DFT results

formula  symmetry  case  method  remark  result
TiCrMn$_2$Rh$_{12}$  I4/mmm  -  GGA-PBEsol  -  density of states N(E) averaged over approximately E$_F$ ± 0.4 eV 1.010 states/eV per atom; spin polarization near E$_F$ 25.81 %; largest local spin magnetic moment μ$_{spin}$ 2.914 μ_B
PbAg$_2$IrF$_8$  P2/m  -  optPBE-vdW  -  density of states N(E) averaged over approximately E$_F$ ± 0.4 eV 0.490 states/eV per atom; spin polarization near E$_F$ -28.15 %; largest local spin magnetic moment μ$_{spin}$ 0.540 μ_B
HfB12  Fm-3m  -  r²SCAN  -  density of states N(E) averaged over approximately E$_F$ ± 0.4 eV 0.093 states/eV per atom; modulus of rigidity (Hill average) 214.3 GPa; Young's modulus E in the Hill approximation 497.1 GPa; elastic constant C$_{11}$ 447.5 GPa; elastic constant C$_{12}$ 141.2 GPa; elastic constant C$_{44}$ 268.5 GPa
Fe$_5$Co$_2$Ni$_5$  C2/m  -  GGA-PBEsol  -  density of states N(E) averaged over approximately E$_F$ ± 0.4 eV 0.980 states/eV per atom; spin polarization near E$_F$ -43.51 %; modulus of rigidity (Hill average) 93.63 GPa; Young's modulus E in the Hill approximation 245.6 GPa; largest local spin magnetic moment μ$_{spin}$ 2.664 μ_B; polycrystalline Poisson's ratio ν (Hill average) 0.312
ordered SnW$_{0.5}$Mo$_{0.5}$Se$_4$  P3m1  applied [0001]–[1-100] shear of +6.75%  HSE  -  density of states N(E) averaged over approximately E$_F$ ± 0.4 eV 0.148 states/eV per atom
NbSn$_2$  Fddd  at a pressure of 4 GPa  MS0  -  density of states N(E) averaged over approximately E$_F$ ± 0.4 eV 0.493 states/eV per atom
NbSn$_3$Se$_6$Te$_2$  P3m1  -  rev-vdW-DF2  -  density of states N(E) averaged over approximately E$_F$ ± 0.4 eV 0.619 states/eV per atom
Pd$_{20}$AgAu$_3$  I4/mmm  ε_[110] = +1.6%, uniaxial  GGA-PBEsol  -  density of states N(E) averaged over approximately E$_F$ ± 0.4 eV 1.456 states/eV per atom; energy relative to the unstrained structure 0.931 meV/atom; uniaxial tensile stress (negative in compression) 1.259 GPa
Ni$_3$ZnAg$_2$Cu$_9$  Cm  -  r²SCAN  -  density of states N(E) averaged over approximately E$_F$ ± 0.4 eV 0.502 states/eV per atom
NbNiSi  Pnma  -  vdW-DF-cx  -  density of states N(E) averaged over approximately E$_F$ ± 0.4 eV 0.622 states/eV per atom
Y$_3$As$_2$Bi  P-3m1  P-3m1 ordered phase, 33% dissimilar pairs  LAK  -  density of states N(E) averaged over approximately E$_F$ ± 0.4 eV 0.166 states/eV per atom
TlInSn$_2$Bi$_2$  Cm  -  r²SCAN  doubtful  density of states N(E) averaged over approximately E$_F$ ± 0.4 eV 0.456 states/eV per atom
Mn$_4$Co$_8$SnPb$_3$  Pm-3m  -  SCAN+rVV10  -  density of states N(E) averaged over approximately E$_F$ ± 0.4 eV 0.615 states/eV per atom; spin polarization near E$_F$ -15.29 %; largest local spin magnetic moment μ$_{spin}$ 3.617 μ_B
CoNi$_4$Ru$_2$Si$_4$  P3m1  same cell size and shape as CoNi$_4$Ru$_2$Ge$_4$  HSE  -  density of states N(E) averaged over approximately E$_F$ ± 0.4 eV 0.484 states/eV per atom
SrPt$_2$Zn$_3$  C2/m  -  GGA-PBEsol  -  density of states N(E) averaged over approximately E$_F$ ± 0.4 eV 0.363 states/eV per atom; total-energy difference E − E_P6/mmm 51.41 meV/atom
Pd$_2$PTe$_3$  P-3m1  -  rVV10  -  density of states N(E) averaged over approximately E$_F$ ± 0.4 eV 0.414 states/eV per atom
La$_2$Pt$_8$NiPd  P6/mmm  under biaxial strain of +2% in the (10-10) plane, other dimensions fixed  r²SCAN  -  density of states N(E) averaged over approximately E$_F$ ± 0.4 eV 0.716 states/eV per atom; energy relative to the unstrained structure 18.25 meV/atom; mean biaxial stress (tension positive) 7.523 GPa
MoWCoNi$_2$Si$_4$  C2  at a pressure of 16 GPa  GGA-PBEsol  -  density of states N(E) averaged over approximately E$_F$ ± 0.4 eV 0.482 states/eV per atom
NbFe$_2$Ni$_8$  C2/m  -  HSE  -  density of states N(E) averaged over approximately E$_F$ ± 0.4 eV 0.343 states/eV per atom; spin polarization near E$_F$ -12.64 %; largest local spin magnetic moment μ$_{spin}$ 3.417 μ_B
Ta$_4$ReTe$_{10}$  Cm  -1% (001) biaxial strain  r²SCAN  -  density of states N(E) averaged over approximately E$_F$ ± 0.4 eV 0.462 states/eV per atom
ordered V$_3$Sn$_{0.5}$Si$_{0.25}$Ge$_{0.25}$  Fm-3  -  r²SCAN  -  density of states N(E) averaged over approximately E$_F$ ± 0.4 eV 1.150 states/eV per atom
Ni$_{12}$AlP$_3$  P4/mmm  at a pressure of 3 GPa  r²SCAN+rVV10  -  density of states N(E) averaged over approximately E$_F$ ± 0.4 eV 0.712 states/eV per atom
V$_3$S$_2$Te$_4$  P3m1  NSP calculation  v2-sregTM  -  density of states N(E) averaged over approximately E$_F$ ± 0.4 eV 0.904 states/eV per atom
Hf3MnPd12  P4/mmm  -  HISS  -  density of states N(E) averaged over approximately E$_F$ ± 0.4 eV 0.169 states/eV per atom; spin polarization near E$_F$ 0.71 %; largest local spin magnetic moment μ$_{spin}$ 4.624 μ_B
Mn$_2$Co$_3$Pt$_4$Ni$_3$  P2/m  +1.5% (001) biaxial strain  r²SCAN  -  density of states N(E) averaged over approximately E$_F$ ± 0.4 eV 0.854 states/eV per atom; spin polarization near E$_F$ -52.70 %; largest local spin magnetic moment μ$_{spin}$ 3.719 μ_B
CdPbAs$_2$  Amm2  -  SG4  -  density of states N(E) averaged over approximately E$_F$ ± 0.4 eV 0.268 states/eV per atom
CdMnOS  Pmmn  spins parallel  WC  -  density of states N(E) averaged over approximately E$_F$ ± 0.4 eV 0.339 states/eV per atom; spin polarization near E$_F$ 17.62 %; largest local spin magnetic moment μ$_{spin}$ 3.687 μ_B
C$_8$H$_4$As$_2$  P2$_1$/c  at a pressure of 4.5 GPa  rVV10  doubtful  density of states N(E) averaged over approximately E$_F$ ± 0.4 eV 0.053 states/eV per atom
Mn$_3$Co$_2$Ni$_7$  Pmmm  -  LDA  -  density of states N(E) averaged over approximately E$_F$ ± 0.4 eV 1.371 states/eV per atom; spin polarization near E$_F$ 19.66 %; largest local spin magnetic moment μ$_{spin}$ 2.593 μ_B
ordered VSe$_{0.25}$Te$_{1.75}$  P3m1  same cell size and shape as Mo$_4$SeTe$_7$  LDA  -  density of states N(E) averaged over approximately E$_F$ ± 0.4 eV 0.749 states/eV per atom; spin polarization near E$_F$ -7.50 %; largest local spin magnetic moment μ$_{spin}$ 0.711 μ_B
MnAg3  P4/mmm  -  GGA-PBEsol  -  density of states N(E) averaged over approximately E$_F$ ± 0.4 eV 0.584 states/eV per atom; largest local spin magnetic moment μ$_{spin}$ 4.021 μ_B
Fe5BGe2  I4/mcm  -  r²SCAN  -  density of states N(E) averaged over approximately E$_F$ ± 0.4 eV 0.618 states/eV per atom; spin polarization near E$_F$ -50.54 %; largest local spin magnetic moment μ$_{spin}$ 2.461 μ_B